Computed values

BaSbSe2F (P-1)
functional: r²SCAN+rVV10
stiffness matrix element C44: 12.2 GPa
stiffness matrix element C55: 14.1 GPa
stiffness matrix element C66: 15.2 GPa
stiffness matrix element C14: -1.5 GPa
stiffness matrix element C15: 2.8 GPa
stiffness matrix element C16: -0.1 GPa

Al3Cu2Sr (Cmcm)
functional: DFT-r2SCAN
ε_1 at 633 nm: 2.5
imaginary permittivity ε″ at 633 nm: 26